Computed values

Q: What does RPBE give for the cubic LiReO₃(301) surface (space group Im3̄) (slab: large)?
A: The RPBE adsorption energy of H is -0.44 eV.

Q: What does r2SCAN give for the (121) surface of Hf3Ni4Si4 (space group Immm) (no spin)?
A: The electron work function is 4.43 eV.

Task: estimate the r2SCANh result for LiTlZn14S16 (space group P3m1).
Answer: mean atomic volume 20.0 Å^3/atom

Q: What does r2SCAN give for orthorhombic Al₇TiTa₁₆O₄₈ (space group Fmmm) (remark: the magnetic order is undecided)?
A: The magnetic moment per atom is 0.01 μB/atom.

Q: What does r2SCAN give for orthorhombic HfAl₂ (space group Cmmm)?
A: The ΔEf is -0.47 eV atom⁻¹.

Q: What does r2SCAN+U give for monoclinic SrPbV₂O₈ (space group C2/c)?
A: The mean atomic volume is 16.1 Å^3/atom.

Task: estimate the r2SCAN result for tetragonal Y₃Ga₂ (space group P4/mbm).
Answer: ΔEf -0.62 eV atom⁻¹

Task: estimate the r2SCAN+rVV10 result for tetragonal SrAgSeF (space group P4/nmm).
Answer: ΔEf -2.29 eV atom⁻¹

Task: estimate the HSE06 result for tetragonal ZnBeSc(PO₄)F₄ (space group I4̄m2).
Answer: calculated band gap Eg 6.52 eV

Q: What does r2SCAN+rVV10 give for tetragonal Ba₄LaS₅ (space group I4/m)?
A: The mean atomic volume is 30.7 Å^3/atom.

Q: What does HSE06 give for BaAl2ThO6 (space group P-1)?
A: The calculated band gap Eg is 5.64 eV.

Task: estimate the r2SCAN result for tetragonal BaPd₂Se₃ (space group P4₁2₁2).
Answer: mean atomic volume 27.1 Å^3/atom

Task: estimate the r2SCAN result for hexagonal Sr₃SbBO₃ (space group P6₃/mmc).
Answer: shear modulus 39 GPa and Young's modulus of elasticity 95 GPa

Task: estimate the r2SCAN+rVV10 result for tetragonal LiCu₄Mg₉BeAl₅Te₂₀ (space group I4̄).
Answer: ΔEf -0.70 eV atom⁻¹

Task: estimate the HSE06, as a correction to r2SCAN+rVV10 result for the (10-10) surface of wurtzite MgTe (space group P63mc) (against: CdTe).
Answer: E_vac − E_VBM (HSE06) 6.43 eV and electron affinity χ calculated with HSE06 3.07 eV

Q: What does r2SCAN give for hexagonal LaHfN₂ (space group P6₃/mmc)?
A: The shear modulus is 88 GPa and the Young's modulus of elasticity is 227 GPa.

Q: What does r2SCAN give for CoTcN2 (space group P-6m2)?
A: The incompressibility is 251 GPa.

Task: estimate the r2SCAN result for the tetragonal Cu₂TaPdTe₄(102) surface (space group P4̄2m).
Answer: E_surf 0.54 J/m^2

Task: estimate the r2SCAN result for the (111) surface of MnRh4Ga3 (space group Fd-3m).
Answer: E_surf 2.09 J/m^2

Task: estimate the r2SCAN result for the monoclinic MnPd₃Te₈(201̄) surface (space group C2/m).
Answer: r²SCAN adsorption energy of OH 0.89 eV, r²SCAN adsorption energy of OOH 4.40 eV and adsorption energy of OH relative to that of OOH at the r²SCAN level -3.51 eV

Q: What does the filling of voids (a learned potential's choice of filling) give for tetragonal Ba₂IrO₄ (space group I4/mmm) (element: H)?
A: The incorporated H content x (atoms/f.u.) is 2.

Q: What does r2SCAN give for Ni2Cu2Be3Si (space group Pn-3m)?
A: The mean atomic volume is 9.7 Å^3/atom.

Q: What does r2SCAN+rVV10 give for Ba2BiO (space group I4/mcm)?
A: The mean atomic volume is 32.7 Å^3/atom.

Task: estimate the r2SCAN result for hexagonal Ti₂BN (space group P6₃/mmc).
Answer: incompressibility 235 GPa

Q: What does r2SCAN give for ThMn12-type DyTiFe₁₁ (space group Imm2) (remark: 4f moments left out)?
A: The largest site-resolved magnetic moment is 2.90 μ_B, the saturation magnetization is 1.71 T and the magnitude of the spin polarisation P at the Fermi energy is 46 %.
As measured, DyTiFe11 (ThMn12 type, I4/mmm) has a saturation moment per atom of 0.746 μB (4.2 K).

Task: estimate the r2SCAN result for trigonal Ni₂Tl₂Ga (space group P3̄m1).
Answer: shear modulus 11.9 GPa and Young's modulus of elasticity 31.4 GPa

Task: estimate the r2SCAN result for trigonal Ti₃H (space group P3̄m1).
Answer: calculated band gap Eg 0.00 eV

Q: What does r2SCAN give for orthorhombic GdBeAlO₄ (space group Pnma)?
A: The ΔEf is -3.25 eV atom⁻¹.

Task: estimate the RPA, on RPBE's structures result for the orthorhombic Ni₃Pd(001) surface (space group Pmma).
Answer: RPA adsorption energy of H -0.22 eV

Task: estimate the r2SCAN+rVV10 result for orthorhombic TcBr₃ (space group Pmmn).
Answer: ΔEf -0.50 eV atom⁻¹

Task: estimate the r2SCAN result for tetragonal MgIn₂GeN₄ (space group I4̄2m).
Answer: ΔEf -0.37 eV atom⁻¹

Task: estimate the r2SCAN result for triclinic Ni₃Al₂ (space group P1̄).
Answer: shear modulus 54 GPa and Young's modulus of elasticity 148 GPa